formula, case, functional, remark, "core-level Cl 2p3/2 binding energy (from the vacuum level of the adsorbate-free surface, calibrated to one measured line) [eV]"
"ZnO(10-10) (wurtzite), fluorinated, 11.9 F per square nanometre", "Cl atom (bonded to 2 Zn of the surface) of reacted AlMe2Cl (split into C2H6Al (on F, O and Zn) and Cl (on Zn)), surface coverage 0.75 nm⁻²", r2SCAN ΔSCF on r2SCAN+rVV10 geometries, "its lab check passed, but had no case like this; the surface is metastable, as it has a lower form; other products may be lower", 205.46
surface-hydroxylated m-HfO2(001) (7.6 OH_br/nm²), "Cl atom (bonded to B; accepting an H bond from O; one of 2 alike) of intact adsorbed BCl3, surface coverage 0.95 nm⁻²", HSE06 ΔSCF on r2SCAN+rVV10 geometries, "its lab check passed, but had no case like this", 204.31
bare (-111) surface of monoclinic ZrO2, "Cl atom (bonded to Ta, and to Zr of the surface; one of 2 alike) of intact adsorbed TaCl5, surface coverage 0.75 nm⁻²", HSE06 ΔSCF on r2SCAN+rVV10 geometries, "its lab check passed, but had no case like this", 203.91
bare α-Al2O3(0001), "Cl atom (bonded to Ga, and to Al of the surface; one of 3 alike) of intact adsorbed GaCl3, coverage 0.73 per nm²", r2SCAN ΔSCF on r2SCAN+rVV10 geometries, "its lab check passed, but had no case like this", 205.02